Relaxed structures from a DFT study of BCl3 adsorbed on bare WC(0001), ending in W

They can include metastable forms and reference structures, such as a clean host or a free molecule. Learned potentials proposed many of the starting structures, and made any amorphous part.

A slab (BC36Cl3W48), relaxed in r2SCAN+rVV10 with the first 36 atoms held:
88
Lattice="10.0706 0 0 -5.0353 8.7213 0 0 0 29" pbc="T T F"
W 0 0 5
W 5.035 0 5
W 2.518 1.454 5
W 7.553 1.454 5
W 0 2.907 5
W 5.035 2.907 5
W -2.518 4.361 5
W 2.518 4.361 5
W 0 5.814 5
W 5.035 5.814 5
W -2.518 7.268 5
W 2.518 7.268 5
C 1.679 0 6.416
C 6.714 0 6.416
C -0.839 1.454 6.416
C 4.196 1.454 6.416
C 1.679 2.907 6.416
C 6.714 2.907 6.416
C -0.839 4.361 6.416
C 4.196 4.361 6.416
C -3.357 5.814 6.416
C 1.679 5.814 6.416
C -0.839 7.268 6.416
C 4.196 7.268 6.416
W 0 0 7.833
W 5.035 0 7.833
W 2.518 1.454 7.833
W 7.553 1.454 7.833
W 0 2.907 7.833
W 5.035 2.907 7.833
W -2.518 4.361 7.833
W 2.518 4.361 7.833
W 0 5.814 7.833
W 5.035 5.814 7.833
W -2.518 7.268 7.833
W 2.518 7.268 7.833
C 1.676 0 9.252
C 6.716 0.005 9.254
C -0.839 1.455 9.264
C 4.196 1.454 9.251
C 1.673 2.908 9.255
C 6.717 2.906 9.254
C -0.837 4.358 9.263
C 4.194 4.36 9.251
C -3.356 5.812 9.252
C 1.677 5.815 9.251
C -0.838 7.267 9.251
C 4.197 7.27 9.252
W -0.001 0.001 10.675
W 5.038 0.004 10.662
W 2.515 1.452 10.665
W 7.557 1.455 10.683
W -0.002 2.907 10.695
W 5.038 2.907 10.665
W -2.517 4.358 10.677
W 2.512 4.36 10.666
W 0.001 5.815 10.671
W 5.034 5.814 10.661
W -2.518 7.267 10.665
W 2.519 7.271 10.663
C 1.683 0.001 12.093
C 6.721 0.014 12.101
C 4.192 1.456 12.094
C 1.684 2.899 12.102
C 6.716 2.903 12.111
C -0.847 4.369 12.14
C 4.191 4.356 12.09
C 1.682 5.815 12.094
C 6.712 5.816 12.097
C -0.843 7.274 12.092
C 4.201 7.269 12.092
C 9.232 1.445 12.156
W 2.533 1.458 13.441
W 5.027 2.914 13.444
W 2.535 4.357 13.449
W 5.034 5.802 13.438
W 2.512 7.246 13.435
W -2.516 7.289 13.442
W -0.007 8.717 13.441
W 7.515 1.418 13.531
W 0.047 2.902 13.541
W 7.49 4.377 13.468
W 0.029 5.878 13.467
W 5.038 8.656 13.504
B -0.75 1.381 15.117
Cl -0.844 4.481 15.267
Cl 0.277 0.149 16.083
Cl 7.742 1.67 16.078

A slab (BC36Cl3W48), relaxed in rev-vdW-DF2 with the first 36 atoms held:
88
Lattice="10.1008 0 0 -5.0504 8.7475 0 0 0 29.087" pbc="T T F"
W 0 0 5.015
W 5.05 0 5.015
W 2.526 1.458 5.015
W 7.576 1.458 5.015
W 0 2.916 5.015
W 5.05 2.916 5.015
W -2.526 4.374 5.015
W 2.526 4.374 5.015
W 0 5.831 5.015
W 5.05 5.831 5.015
W -2.526 7.29 5.015
W 2.526 7.29 5.015
C 1.684 0 6.435
C 6.734 0 6.435
C -0.842 1.458 6.435
C 4.209 1.458 6.435
C 1.684 2.916 6.435
C 6.734 2.916 6.435
C -0.841 4.374 6.435
C 4.209 4.374 6.435
C -3.367 5.831 6.435
C 1.684 5.831 6.435
C -0.842 7.29 6.435
C 4.209 7.29 6.435
W 0 0 7.857
W 5.05 0 7.857
W 2.526 1.458 7.857
W 7.576 1.458 7.857
W 0 2.916 7.857
W 5.05 2.916 7.857
W -2.526 4.374 7.857
W 2.526 4.374 7.857
W 0 5.831 7.857
W 5.05 5.831 7.857
W -2.526 7.29 7.857
W 2.526 7.29 7.857
C 1.685 -0.001 9.278
C 6.735 0.002 9.278
C -0.843 1.459 9.278
C 4.211 1.461 9.28
C 1.685 2.918 9.278
C 6.732 2.919 9.285
C -0.846 4.375 9.28
C 4.212 4.374 9.285
C 1.685 5.831 9.278
C 6.732 5.83 9.285
C -0.843 7.29 9.278
C 4.211 7.287 9.28
W 5.051 0.003 10.698
W 2.527 1.46 10.698
W 7.573 1.463 10.705
W -0.003 2.917 10.699
W 5.053 2.92 10.712
W 2.53 4.374 10.705
W 7.571 4.374 10.713
W -0.003 5.832 10.699
W 5.053 5.827 10.713
W -2.528 7.285 10.704
W 2.528 7.288 10.699
W -5.05 8.745 10.699
C 1.684 0.002 12.129
C -0.839 1.455 12.128
C 4.212 1.464 12.137
C 1.681 2.914 12.128
C -0.851 4.373 12.14
C 1.68 5.833 12.128
C -0.841 7.291 12.129
C 4.212 7.282 12.14
C 1.683 8.744 12.128
C 6.727 2.926 12.167
C 4.221 4.373 12.167
C 6.727 5.82 12.166
W -0.005 0.01 13.487
W 2.521 1.448 13.485
W 7.595 1.423 13.49
W 0.012 2.917 13.486
W 2.485 4.373 13.49
W 0.011 5.832 13.487
W -2.507 7.32 13.49
W 2.52 7.301 13.486
W -0.007 8.739 13.485
W 5.042 2.901 13.566
W -2.51 4.371 13.566
W 5.04 5.844 13.566
B 5.896 4.378 15.449
Cl 5.015 2.852 16.128
Cl -2.445 4.375 16.128
Cl 5.013 5.901 16.128

A slab (BC36Cl3W48), relaxed in vdW-DF2 with the first 36 atoms held:
88
Lattice="10.3133 0 0 -5.1566 8.9315 0 0 0 29.6989" pbc="T T F"
W 0 0 5.12
W 5.156 0 5.12
W 2.579 1.489 5.12
W 7.735 1.489 5.12
W 0 2.977 5.12
W 5.156 2.977 5.12
W -2.579 4.466 5.12
W 2.579 4.466 5.12
W 0 5.954 5.12
W 5.156 5.954 5.12
W -2.579 7.443 5.12
W 2.579 7.443 5.12
C 1.719 0 6.571
C 6.876 0 6.571
C -0.859 1.489 6.571
C 4.297 1.489 6.571
C 1.719 2.977 6.571
C 6.876 2.977 6.571
C -0.859 4.466 6.571
C 4.297 4.466 6.571
C -3.438 5.954 6.571
C 1.72 5.954 6.571
C -0.859 7.443 6.571
C 4.297 7.443 6.571
W 0 0 8.022
W 5.156 0 8.022
W 2.579 1.489 8.022
W 7.735 1.489 8.022
W 0 2.977 8.022
W 5.156 2.977 8.022
W -2.579 4.466 8.022
W 2.579 4.466 8.022
W 0 5.954 8.022
W 5.156 5.954 8.022
W -2.579 7.443 8.022
W 2.579 7.443 8.022
C 1.72 -0.001 9.47
C 6.877 0.002 9.47
C -0.86 1.489 9.47
C 4.299 1.492 9.472
C 1.72 2.979 9.47
C 6.874 2.981 9.479
C -0.864 4.467 9.473
C 4.301 4.466 9.479
C 1.72 5.954 9.47
C 6.874 5.952 9.479
C -0.861 7.443 9.47
C 4.3 7.44 9.473
W 5.158 0.004 10.918
W 2.581 1.492 10.918
W 7.733 1.493 10.924
W -0.004 2.978 10.918
W 5.159 2.982 10.936
W 2.583 4.466 10.924
W 7.73 4.466 10.937
W 5.159 5.95 10.937
W -0.004 5.955 10.918
W -2.581 7.439 10.924
W 2.581 7.441 10.918
W -5.155 8.928 10.918
C 1.72 0.002 12.374
C -0.858 1.484 12.374
C 4.302 1.497 12.386
C 1.715 2.976 12.373
C 6.868 2.988 12.42
C -0.872 4.465 12.389
C 4.31 4.465 12.42
C 6.868 5.941 12.419
C 1.714 5.954 12.374
C -0.859 7.445 12.374
C 4.302 7.432 12.389
C 1.719 8.927 12.373
W -0.005 0.011 13.761
W 7.757 1.448 13.764
W 2.573 1.479 13.76
W 0.013 2.978 13.761
W 5.146 2.959 13.847
W -2.56 4.463 13.848
W 2.531 4.465 13.764
W 0.012 5.956 13.761
W 5.145 5.97 13.848
W -2.557 7.479 13.764
W 2.572 7.455 13.761
W -0.007 8.922 13.76
B 6.021 4.472 15.829
Cl 5.13 2.929 16.516
Cl -2.514 4.469 16.517
Cl 5.128 6.012 16.517

A slab (BC36Cl3W48), relaxed in rev-vdW-DF2 with the first 36 atoms held:
88
Lattice="10.1008 0 0 -5.0504 8.7475 0 0 0 29.087" pbc="T T F"
W 0 0 5.015
W 5.05 0 5.015
W 2.526 1.458 5.015
W 7.576 1.458 5.015
W 0 2.916 5.015
W 5.05 2.916 5.015
W -2.526 4.374 5.015
W 2.526 4.374 5.015
W 0 5.831 5.015
W 5.05 5.831 5.015
W -2.526 7.29 5.015
W 2.526 7.29 5.015
C 1.684 0 6.435
C 6.734 0 6.435
C -0.842 1.458 6.435
C 4.209 1.458 6.435
C 1.684 2.916 6.435
C 6.734 2.916 6.435
C -0.841 4.374 6.435
C 4.209 4.374 6.435
C -3.367 5.831 6.435
C 1.684 5.831 6.435
C -0.842 7.29 6.435
C 4.209 7.29 6.435
W 0 0 7.857
W 5.05 0 7.857
W 2.526 1.458 7.857
W 7.576 1.458 7.857
W 0 2.916 7.857
W 5.05 2.916 7.857
W -2.526 4.374 7.857
W 2.526 4.374 7.857
W 0 5.831 7.857
W 5.05 5.831 7.857
W -2.526 7.29 7.857
W 2.526 7.29 7.857
C 1.681 0 9.278
C 6.736 0.004 9.282
C -0.842 1.46 9.29
C 4.209 1.458 9.279
C 1.678 2.917 9.282
C 6.737 2.916 9.281
C -0.84 4.371 9.29
C 4.207 4.373 9.279
C -3.366 5.83 9.28
C 1.682 5.832 9.278
C -0.841 7.289 9.278
C 4.209 7.292 9.279
W -0.002 0.002 10.707
W 5.054 0.003 10.696
W 2.523 1.456 10.699
W 7.581 1.459 10.715
W -0.001 2.917 10.726
W 5.054 2.915 10.698
W -2.525 4.371 10.71
W 2.52 4.372 10.699
W 0 5.832 10.703
W 5.049 5.832 10.695
W -2.526 7.29 10.698
W 2.526 7.292 10.695
C 1.685 0.002 12.129
C 6.743 0.013 12.136
C 4.207 1.459 12.132
C 1.687 2.906 12.138
C 6.739 2.911 12.148
C 4.205 4.367 12.127
C -3.369 5.834 12.133
C 1.685 5.829 12.129
C -0.846 7.295 12.128
C 4.213 7.292 12.128
C 9.259 1.449 12.189
C -0.85 4.38 12.172
W 2.546 1.46 13.482
W 5.047 2.924 13.486
W 2.543 4.37 13.49
W 7.511 4.394 13.51
W 5.048 5.818 13.479
W 0.029 5.895 13.508
W -2.524 7.316 13.482
W 2.518 7.265 13.476
W -0.005 8.742 13.481
W 5.047 8.685 13.541
W 7.543 1.415 13.57
W 0.048 2.917 13.584
B -0.735 1.41 15.148
Cl -0.852 4.497 15.315
Cl 0.282 0.148 16.114
Cl 7.763 1.674 16.109

A slab (BC36Cl3W48), relaxed in vdW-DF2 with the first 36 atoms held:
88
Lattice="10.3133 0 0 -5.1566 8.9315 0 0 0 29.6989" pbc="T T F"
W 0 0 5.12
W 5.156 0 5.12
W 2.579 1.489 5.12
W 7.735 1.489 5.12
W 0 2.977 5.12
W 5.156 2.977 5.12
W -2.579 4.466 5.12
W 2.579 4.466 5.12
W 0 5.954 5.12
W 5.156 5.954 5.12
W -2.579 7.443 5.12
W 2.579 7.443 5.12
C 1.719 0 6.571
C 6.876 0 6.571
C -0.859 1.489 6.571
C 4.297 1.489 6.571
C 1.719 2.977 6.571
C 6.876 2.977 6.571
C -0.859 4.466 6.571
C 4.297 4.466 6.571
C -3.438 5.954 6.571
C 1.72 5.954 6.571
C -0.859 7.443 6.571
C 4.297 7.443 6.571
W 0 0 8.022
W 5.156 0 8.022
W 2.579 1.489 8.022
W 7.735 1.489 8.022
W 0 2.977 8.022
W 5.156 2.977 8.022
W -2.579 4.466 8.022
W 2.579 4.466 8.022
W 0 5.954 8.022
W 5.156 5.954 8.022
W -2.579 7.443 8.022
W 2.579 7.443 8.022
C 1.717 0 9.47
C 6.879 0.005 9.475
C -0.86 1.49 9.485
C 4.298 1.489 9.47
C 1.713 2.979 9.474
C 6.88 2.977 9.474
C -0.857 4.463 9.484
C 4.296 4.465 9.471
C -3.437 5.952 9.472
C 1.717 5.955 9.47
C -0.858 7.442 9.47
C 4.298 7.445 9.472
W -0.001 0.002 10.929
W 5.161 0.004 10.914
W 2.576 1.486 10.916
W 7.741 1.491 10.938
W 5.16 2.977 10.917
W -2.577 4.462 10.932
W 2.571 4.464 10.918
W 0 5.955 10.924
W 5.155 5.954 10.913
W -2.578 7.442 10.916
W 2.58 7.447 10.914
W -0.001 2.979 10.951
C 1.723 0.001 12.373
C 6.886 0.017 12.383
C 4.296 1.49 12.376
C 9.457 1.479 12.445
C 1.72 2.965 12.384
C 6.88 2.976 12.4
C -0.867 4.471 12.431
C 4.291 4.459 12.372
C 1.718 5.954 12.376
C 6.873 5.954 12.379
C -0.859 7.447 12.374
C 4.303 7.447 12.376
W 2.569 7.412 13.749
W 2.606 1.492 13.752
W 5.152 2.986 13.759
W 2.598 4.457 13.763
W 7.656 4.492 13.788
W 5.154 5.94 13.753
W 0.035 6.029 13.785
W -2.579 7.476 13.752
W -0.005 8.926 13.753
W 5.15 8.862 13.82
W 7.701 1.433 13.85
W 0.057 2.97 13.876
B -0.736 1.434 15.465
Cl -0.876 4.63 15.676
Cl 0.312 0.208 16.496
Cl 7.963 1.715 16.47
